When [Te(C<sub>4</sub>H<sub>2</sub>O<sub>6</sub>)(OH)<sub>4</sub>]2− in water (octahedral, singlet, ligand bound by 2 alcohol O; ligand, in any protonation state: L-tartrate) is calculated with ωB97M-V/SMD//B3LYP-D4 with no outer waters, the Wiberg bond order from Te to the ligand's alcohol O is 0.54, the lowest Wiberg bond order from Te to hydroxide is 0.62 and the highest Wiberg bond order from Te to hydroxide is 0.65.